Calculated properties

Crystal & Symmetry & System & Theory & Remark & Result \\
\hline
α-cristobalite SiO2(101) with 4.9 single silanols per nm² & - & band of the O-H stretch of OH bonded to Hf and Si (one mode per cell) at the reacting site before the step O-HfCl(OH)2* + H2O → O-Hf(OH)3* + HCl (earlier: HfCl4 binds at O-H and loses Cl as HCl, then H2O replaces the grafted group's Cl with OH, releasing HCl (twice)), 1.6 nm² cell & r²SCAN+rVV10 & - & mean length of the stretching bonds 0.970 Å; Cartesian force constant between the bond's two atoms (along the bond) 46.0 eV/Å² \\
CuAu-I ordered InGaAs2 & P-4m2 & C on As's site next to Te on As's site, In and Ga in alternate (001) planes (the real alloy is mostly random), charge 0, Cs symmetry, local vibrational mode: the highest of 3, mainly a stretch of Ga-C & r²SCAN & - & share of the mode's kinetic energy (on the defect's C) 0.93; share of the mode's kinetic energy (on a Ga 2.02 Å from the defect's C) 0.06; angle of the motion from the c axis (for the defect's C) 50 degrees \\
cuprite cuprous oxide & - & substitutional nitrogen on the oxygen site complexed with substitutional nitrogen on the oxygen site, minimum-energy configuration at every charge state & HSE06 & the spin is unsure; not checked against measurements & transition level above valence band (0/-1) 0.54 eV; pressure coefficient of the transition level's height above the valence band (0/-1) -5 meV/GPa; pressure coefficient of the transition level's depth below the conduction band (0/-1) 28 meV/GPa \\
zinc-blende GaAs & F-43m & vanadium (V, which isn't a vacancy) on Ga's site, charge -1, spin 3/2, about C3v symmetry, nucleus: As with 3 Ga at 2.42 to 2.44 Å and 1 V at 2.51 Å, 2.51 Å from the atom with the most spin, mean of 3 alike & HSE06 & - & quadrupole coupling eQVzz/h of ⁷⁵As -106 MHz; field-gradient asymmetry η 0.00; net spin on the atom (in its Voronoi cell) -0.006 electrons; net s spin on the atom (in its PAW sphere) -0.007 electrons; net p spin on the atom (in its PAW sphere) -0.033 electrons; net d spin on the atom (in its PAW sphere) 0.009 electrons \\
bare Si0.5Ge0.5(100), with buckled dimers (p(2×2)) & - & etch step (*Ge)2(*SiCl)GeCl → (*Ge)2GeCl2 + *Si (Cl moving from its neighbour; once the site has reacted with 1 Cl2), 1.22 nm² cell & rev-vdW-DF2//r²SCAN+rVV10 & r2SCAN+rVV10 missed its lab check on barriers; one random arrangement of the alloy & activation barrier 1.76 eV \\
V_O defect in the interface region of HfO$_{2}$ on GaN(0001) & - & amorphous HfO$_{2}$ on GaN(000-1) (N face), interface no. 2, 4.7 Å from the interface into the HfO$_{2}$, site with 3 Hf nearest neighbours & TASK & one site in one model; shallow levels aren't counted; a lower structure may be missing & stable charge across the gap of GaN 2 e \\
c-indium oxide & - & substitutional titanium on the indium site complexed with substitutional carbon on the oxygen site, charge +2, spin 1/2, on the In site with 6 O at a mean 2.19 Å, about C1 symmetry, nucleus: O with 4 In at 2.11 to 2.25 Å, 3.45 Å from the atom with the most spin & HSE06 & - & net p spin on the atom (in its PAW sphere) 0.019 electrons \\
hexagonal cobalt & P6$_{3}$/mmc, no. 194 & freestanding 0.79 nm thick membrane with (0001) surface orientation, made, 4 atomic layers thick, top surface covered by an ordered nitrogen overlayer at 9.6 atoms nm⁻² & PBEsol & a lower magnetic state may have been missed & largest atomic magnetic moment 1.70 μB; lowest atomic magnetic moment (negative if opposed to the largest) -0.04 μB; net sum of the atomic magnetic moments (per 9-atom cell) 11.23 μB \\
monoclinic BiSbTe$_{3}$ & P2/m, no. 10 & substitutional silver on the antimony site, atomically ordered alloy & r²SCAN+rVV10 & - & Bader charge of the Ag atom (defect charge -2) 0.13 e \\
gaseous Mo(OSiH2OSiH2N(CH3)2)(N(CH3)2)3 & - & - & ωB97M-V//ωB97X-D3(BJ) & - & ground-state spin multiplicity 1 \\
amorphous In-Ga-Zn oxide (In:Ga:Zn = 1:3:6) & - & O atom (bonded to 1 Ga and 2 Zn; to 1 In, 1 Ga and 1 Zn without the defect; 1.70 Å from the defect) at an O vacancy (charge +2; the missing O was bonded to 1 Ga and 3 Zn; nearest metals Zn at 2.0 Å, Zn at 2.1 Å, Zn at 2.1 Å, Ga at 2.5 Å and Zn at 3.2 Å) & r²SCAN & such values missed their lab check; a learned potential made the glass & quadrupole coupling C_Q of ¹⁷O -5.40 MHz; field-gradient asymmetry η 0.50 \\
hexagonal lanthanum oxide & - & substitutional nitrogen on the oxygen site complexed with substitutional germanium on the lanthanum site, charge +3, spin 1/2, on the O site with 4 La at a mean 2.39 Å, about C1 symmetry, nucleus: Ge with 3 O at 1.75 to 1.77 Å and 1 N at 1.91 Å, part of the defect, 1.91 Å from the atom with the most spin & DD-PBE0 on HSE06 geometries & the isotropic part lacks core polarization & isotropic ⁷³Ge hyperfine coupling a 16.8 MHz; axial ⁷³Ge hyperfine coupling b (A∥ = a + 2b) 0.60 MHz \\
α-quartz germanium dioxide & P3$_{1}$21, no. 152 & substitutional rhodium on the germanium site & HSE06 & the carriers may be the host's own; a charge may not be stable & highest stable charge 4 e \\
amorphous oxide of In and Zn in the atomic ratio 1:3 & - & In atom (neighbours O at 2.06, 2.08, 2.10, 2.18 and 2.30 Å; nearest metal Zn at 3.04 Å), undefected host, quenched structure no. 5 & HSE06 ΔSCF on r²SCAN geometries & not checked against measurements; a learned potential made the glass & core-level In 3d binding-energy shift (relative to its element's mean in the defect-free film) 0.01 eV \\
reaction Rh(C2H4)2(Cp)* → Rh(cyclo[CCHCHCHCH])(C2H4)2* + H* on Si-terminated MnP-type RhSi(011) (axes b < a < c) & - & - & harmonic transition-state theory on r²SCAN+rVV10//rev-vdW-DF2 & the same calculation in rev-vdW-DF2 missed its lab check on barriers; an adsorbate's ring lies on the surface, and has nearly left its metal & log10 of the backward rate constant in s⁻¹ (300 °C, per site at unit coverages) -2.0 \\
Ga(OH)$_{2}$(H$_{2}$O)-OGa(OH)$_{2}$(H$_{2}$O) + 2 HF reaction (aqueous, Ga-O cleavage, Ga$_{2}$O$_{3}$ cluster model) & - & reactants plus 3 explicit H2O, preformed etchant complex conc. 1 M, incoming group attaches to the metal first & ωB97M-V/C-PCM//B3LYP-D4 & this method missed its lab check; the metal has fewer neighbors than in many solids, so may react far more easily than its film; the metal may hold too few waters; ωB97M-V's barriers on metals are below measured ones; forms with a further bridge, which can be much lower, were left out & Gibbs energy barrier at 25 °C (largest rise from the reactants or any minimum reached first) 43.9 kJ/mol; log10 of the Eyring rate per bond in s⁻¹ (25 °C, 1 mol/L of preassociated etchant) 5.1 \\